Simulation summary

* GaN(0001), with OH on three in four of the top Ga atoms and H2O on the rest, surface Ga atom (bonded to 3 N, and to 2 F of the adsorbate; 1.8 Å below the adsorbate-free surface's top heavy atom) beside reacted MoF6 (turned into F6MoO (with O from the slab, on Ga)), coverage 0.95 per nm²: r²SCAN+rVV10 (remark: the slab has an unscreened polarization field; the surface is metastable, as it has a lower form; other products may be lower) length of the shortest gallium–nitrogen bond 1.94 angstrom, largest bonded Ga–N distance 1.97 angstrom, shortest Ga–F bond length to the adsorbate 2.00 angstrom, Ga-F bond length to adsorbate (max) 2.02 angstrom